First-principles data

| formula | space group | functional | result | lab value |
|---|---|---|---|---|
| tin monosulfide | Cmc2₁, No. 36 | r2SCAN+rVV10 | ρ 5.07 g/cm^3; energy relative to competing phases 7 meV/atom; cohesive energy per atom 3.79 eV/atom | SnS (Pnma): density 5.27 g/cm³, cohesive energy 682 kJ/mol (heats of formation) |
| HgTa₈Se | P4/nmm, No. 129 | r2SCAN+rVV10 | transport spin polarisation P_t (negative for minority spin) 0.0 % | - |
| PbZrF6 | Cmme | r2SCAN | ΔE_f -3.5 eV/atom | - |
| MnThSe3 | Cmcm | r2SCAN | bulk elastic modulus 71 GPa | - |
| K2MgSc2S5 | R3m | r2SCAN+rVV10 | net magnetization 0.0 Bohr magnetons per atom | - |
| SrAg2SnSe4 | I222 | HSEsol | calculated E_g 0.6 eV | - |
| orthorhombic perovskite sodium nickel fluoride | - | r2SCAN+U | largest altermagnetic band splitting 0.09 eV; average altermagnetic (AM) splitting of opposite-spin bands 0.008 eV; energy by which the lowest altermagnetic ordering is favored over its best non-AM competitor 13.1 meV per magnetic atom | - |
| PtMn₂S₃Cl₂ | P-3m1, No. 164 | r2SCAN+rVV10 | V/N 20 Å3/atom | - |
| ZrSeCl | P-1, No. 2 | r2SCAN+rVV10 | net magnetization 0.0 Bohr magnetons per atom | - |
| RbNa2CuSe2 | I4/mmm | r2SCAN+rVV10 | ΔE_f -1.0 eV/atom | - |
| Cu3Au-type Ir₃Zr(110) surface | - | r2SCAN | surface energy 2.9 J/m² | - |
| AlCsTeS | P-1, No. 2 | HSEsol | ΔE_f -1.2 eV/atom | - |
| W₉Nb | P4/mmm, No. 123 | r2SCAN | bulk elastic modulus 304 GPa | - |
| ordered Cs₀.₅Na₀.₅Br | P4/mmm, No. 123 | G0W0 with the Bethe-Salpeter equation (from r2SCAN) | G0W0-BSE energy of the first direct exciton 5.66 eV; calculated excitonic binding energy entering the optical bandgap 0.82 eV | - |
| MnNa₄OF₄ | R3m, No. 160 | r2SCAN+U | V/N 12 Å3/atom | - |
| NaHF(BF4) | Cc | HSE06 | calculated minimum direct energy gap 10.17 eV | - |
| SnCaTl₂Te₄ | I-42m, No. 121 | HSE06 | V/N 35 Å3/atom | - |
| Ta4B5C | Cmcm | r2SCAN | V/N 10 Å3/atom | - |
| AgRb₂AsSe₄ | Fddd, No. 70 | PBE | ΔE_f -0.6 eV/atom | - |
| KSbB₂O₆ | Cc, No. 9 | PBEsol, quasi-harmonic to first order | direction-averaged linear CTE at 300 K from PBEsol 13.3 10⁻⁶/K; DFT-PBEsol average linear TEC in the range 300–1000 K 15.0 10⁻⁶/K; PBEsol Grüneisen parameter γ at 300 K 0.97; (∂P/∂T)_V at 300 K from PBEsol 2.09 MPa/K | - |
| Co₂F₇ | P2₁, No. 4 | r2SCAN | calculated minimum direct energy gap 0.75 eV | - |
| Cs3Cr2H3F6 | P3m1 | r2SCAN+rVV10 | V/N 17 Å3/atom | - |
| CrPt₅O₁₂ | P2/m, No. 10 | r2SCAN | net magnetization 0.1 Bohr magnetons per atom | - |
| Ta8NbS | P4/nmm | r2SCAN+rVV10 | net magnetization 0.0 Bohr magnetons per atom | - |